Calculated properties

Compound  Symmetry  Method  Formation enthalpy [eV per atom]
Ca$_{2}$MgIn$_{3}$Zn$_{4}$  C222, No. 21  LDA  -0.30
LiNbO3-type ZnSnO3  R3c  r²SCAN+D3(BJ)  -1.79